With HSE06 on r²SCAN geometries, we obtain for an O atom (bonded to 1 In, 1 Ga and 1 Zn at 1.87 to 2.12 Å) in amorphous phase of InGaZnO₄ (3 K/ps quench) (quenched sample no. 3, free of defects) (remark: such values missed their lab check; a learned potential made the glass) a nuclear quadrupole coupling constant C_Q of ¹⁷O of 3.44 MHz. With HSE06 on r²SCAN geometries, we obtain for an O atom (bonded to 3 In and 1 Zn; 3.43 Å from the defect) at an O vacancy (charge +2; the missing O was bonded to 3 In and 2 Zn; nearest metals In at 2.0 Å, In at 2.4 Å, Zn at 2.5 Å, Zn at 2.7 Å and In at 2.7 Å) in amorphous In-Zn-O with In:Zn = 1:1 (remark: such values missed their lab check; a learned potential made the glass; the sign means little, as η is near 1) a nuclear quadrupole coupling constant C_Q of ¹⁷O of 1.64 MHz.